{"formula": "C40 VSi2", "sg": "P6422", "xc": "PBEsol+DMFT", "largest persistent d-electron local moment in the paramagnet [Bohr magnetons]": 0.227, "largest unscreened (instantaneous) d-shell local moment [Bohr magnetons]": 1.831, "quasiparticle mass enhancement": 1.216}
{"formula": "VSi2C3", "sg": "No. 156", "xc": "GGA-PBEsol", "C13 [GPa]": 94.21, "C33 [GPa]": 417.6, "C44 [GPa]": 75.25, "maximum spin magnetic moment on a single atom [Bohr magnetons]": 0.183, "Hill-averaged Poisson ratio": 0.269, "v_L (polycrystal) [km s⁻¹]": 9.911}